Al3Ga4P7 [Imm2], Sn dopant on a Ga site (site 1 of 2), 1 in 8 by r²SCAN+D3(BJ)-ATM => substitutional energy 2.00 eV
2H-molybdenum disulfide by HSE06+D3(BJ) => calculated largest spacing between adjacent energy levels near the Fermi level 1.449 eV, calculated energy gap between occupied and unoccupied states 1.449 eV
Cd2MgO4Sn [Amm2], neutral Mg antisite on the Cd site, 32-atom cell by r²SCAN+D3(BJ) => calculated energy gap between occupied and unoccupied states 1.040 eV
ordered RuGe0.5Si0.5 [Fm-3m], neutral Ge antisite on the Ru site, 32-atom cell by r2SCAN => D(E) averaged from about 0.4 eV below to about 0.4 eV above EF 0.281 states/eV per atom
copper indium sulfide (100) [Pnma], 6.4 Å film by SOGGA => ionization energy 5.66 eV [experimental value: CuInS2 (I-42d): ionisation energy 5.05 eV]
SnSi5CGe5 [Cm] by HSE06 => D(E) averaged from about 0.4 eV below to about 0.4 eV above EF 0.061 states/eV per atom
B2 RuV by WC => D(E) averaged from about 0.4 eV below to about 0.4 eV above EF 1.646 states/eV per atom
double perovskite Sr2AlTaO6 [Fm-3m], In substituting for Sr, 1 in 8 by LDA (remark: doubtful: it includes the strain energy of another functional's geometry) => substitutional energy 6.10 eV
RuSi3Sr (100) [I4mm], 6.3 Å film by r2SCAN => workfunction 3.67 eV
HgMg2S3SnTe [Imm2] by PET-OMat-S (machine-learned potential) => formation energy -0.67 eV atom⁻¹
ordered Sr1.5Ca0.5Zn (110) [P4mm], 8.1 Å film by PBEsol (remark: doubtful) => D(E) averaged from about 0.2 eV below to about 0.2 eV above EF 0.910 states/eV per atom
CoGeTa [Pnma] by LDA => D(E) averaged from about 0.4 eV below to about 0.4 eV above EF 0.551 states/eV per atom